Simulation summary

| Crystal | Space group | System | Functional | Result |
|---|---|---|---|---|
| TlK | Cmce, #64 | neutral potassium vacancy (next to 4 K and 6 Tl), 24-atom host supercell | r2SCAN | mean outward NN displacement Δr around the defect -0.128 Å; largest displacement of a host atom 0.562 Å |
| In2ScYN4 | P21/m, #11 | (010)-oriented surface, 8.3 Å slab | SOGGA | EA 3.85 eV |